Computed values

| formula | case | method | remark | E(slab with both reactants co-adsorbed) − E(slab) − ΣE(isolated molecules) [eV] | E(separated products) − E(separated reactants) at the best site found [eV] |
|---|---|---|---|---|---|
| (101) face of α-cristobalite SiO2 carrying 4.9 NH2 per nm² | etch step (*O)2SiF2 + HF(g) + NH3(g) → (*O)SiF3 + *OH + NH3(g) (HF breaking the Si-O back bond, with NH3 as the proton's relay; once the site has reacted with 1 HF), 1.63 nm² supercell | RPBE//r²SCAN+rVV10 | not checked against measurements; the surface is metastable, as it has a lower form | -0.48 | -0.27 |